Mg2MnPd3 in P-3m1, (10-10) surface, 11.4 Å film / DFT (r2SCAN) (remark: not the ground state) / work function Φ: 3.9 eV
Cs2PdH2 in Pnnm, No. 58, neutral H vacancy (VH), simulation box of 30 atoms / DFT (LDA) / M_tot per cell: 1.001 μB